Calculated properties

B6 Nb2 Zn1 (P6/mmm) by GGA-PBEsol → DOS near E$_{F}$ (about ±0.2 eV) 0.189 states/eV per atom, G$_{VRH}$ 179.8 GPa, E$_{Hill}$ 439.0 GPa, elastic stiffness constant C$_{11}$ 555.0 GPa, elastic stiffness constant C$_{12}$ 138.1 GPa, elastic stiffness constant C$_{13}$ 137.9 GPa
HfTi2N (Cmmm) by HSE03 → calculated energy band gap 0.00 eV